First-principles data

DFT-r2SCAN predicts that orthorhombic KBC7 (#47) has an E_form of -0.13 eV/atom.
DFT-r2SCAN gives monoclinic Hf4O10C (#4) a bulk modulus of 148 GPa.
r2SCAN+rVV10 predicts that a monoclinic Ca2Ag2Bi2Ge2O2H2Se7(001) slab (#11) has a specific surface energy of 0.20 J m-2.
HSEsol predicts that Cu16Zn7InSn8NTe7Se24 (Cm) has an E_form of -0.42 eV/atom.
DFT (LDA) predicts that hexagonal CuSe (cupric selenide) (#186) (compare: structure) has a theoretical Kohn–Sham gap in the local-density approximation (LDA) of 0.00 eV.
DFT-r2SCAN predicts that orthorhombic NiSc2As (#59) has a mean atomic volume of 18.8 Å^3/atom.
DFT-r2SCAN gives tetragonal Au2Os2Hf3 (#139) a bulk modulus of 207 GPa.
DFT-r2SCAN predicts that a tetragonal SnZrZn12Ba12S28(121) slab (#87) has a specific surface energy of 0.55 J m-2.